First-principles data

compound, symmetry, case, functional, remark, result
TaN, "P-6m2, No. 187", "isolated [0001] wire in vacuum, 1.34 nm in diameter,, 38 atoms per repeat, as Ta19N19", DFT-r2SCAN, "a lower magnetic state may have been missed; magnetic here, unlike the bulk, perhaps spuriously", "g(EF), electronic density of states per atom at the Fermi level 0.202 states/(eV atom)"
interstitial H near the interface of amorphous SiO2 on β-Ga2O3(010), -, "1.6 Å into the amorphous SiO2 from interface 2, bonded to 1 O at charge +1, bonded to 1 Ga at charge -1, Fermi level at the VBM of β-Ga2O3, against H2 molecules", DFT-HSE06, one site in one model; not checked against measurements, E^f (q = +1) -3.87 eV